Simulation summary

compound; symmetry; case; theory; remark; result
CaPt4Tl; F-43m; -; DFT-r2SCAN; -; "principal EFG component Vzz at the Pt site -27.4 ×10²¹ V/m²; ηQ(Pt) 0.00"
TiZn5; No. 71; -; r²SCAN + spin-orbit coupling; -; "local orbital moment on Ti for spin quantisation along the c axis -0.017 μB; orbital moment of Ti with magnetisation in the [1 0.31 0] direction -0.021 μB"
PtGeSeS2; C2/m; electrons; r²SCAN + spin-orbit coupling; -; "peak relaxation-time-normalized power factor at 300 K 8.1 ×10¹⁰ W/(m K² s); peak relaxation-time-normalized power factor at 900 K 38 ×10¹⁰ W/(m K² s)"
NiTi3S6; No. 148; Va_Ti[0], Wyckoff position 3b (0, 0, 0.5), in the Ti-rich limit; DFT-r2SCAN; ends as Ni on Ti's site, 4.4 Å from a vacancy of Ni; net moment change -0.9 μB
orthorhombic Mo2C(010) grown on monoclinic La2Si2O7(001); -; -; r²SCAN+rVV10; this method failed a lab check: work of separation; work of separation W_sep 1.51 J/m²
AgCrHfSe4; No. 74; -; r²SCAN + spin-orbit coupling; -; "magnetocrystalline anisotropy K 0.0036 MJ/m³; magnetocrystalline energy 0.0037 meV per magnetic atom"
brannerite-type cadmium metavanadate; No. 12; Cd_V; DFT-HSE06; -; "ε(0/+1) − Ev 1.13 eV; Ec − ε(0/+1) 2.56 eV"
VFeSb; No. 164; -; DFT-r2SCAN; -; "Drude plasma frequency 2.06 eV; Fermi velocity vF (rms) 3.08 ×10⁵ m/s; ρλ 36.5 ×10⁻¹⁶ Ω m²; ωp,min 2.02 eV; ωp,max 2.08 eV; resistivity scaling figure of merit ρλ for the best axis 35.7 ×10⁻¹⁶ Ω m²"
barium metaantimonate; No. 162; Mo_Sb; r²SCAN with HSE06 band edges; -; unpaired-spin count for q = -1 2
Sc6AtO12; No. 148; -; DFT-r2SCAN; -; "electron effective mass for density of states calculations 18 m_0; conduction-band effective DOS at 300 K 1.9e+21 cm^-3; spacing of the two lowest conduction bands in the spin channel of the CBM 2.85 eV; hole DOS effective mass 23 m_0; VB effective density of states at 300 K 2.8e+21 cm^-3; separation of the two highest valence bands in the VBM spin channel 0.82 eV"
Ti2MnPtC; P4/mmm; -; DFT-r2SCAN; -; "principal EFG component Vzz at the Pt site 1.59 ×10²¹ V/m²; ηQ(Pt) 0.00"
amorphous AlN (atomic ratio Al:N = 50:50); -; Te_Al, avg. over sites; DFT-HSE06; "this method failed its lab check in oxides; a learned potential made the glass"; "ε(+2/+3) − Ev 0.31 eV; Ec − ε(+2/+3) 3.21 eV"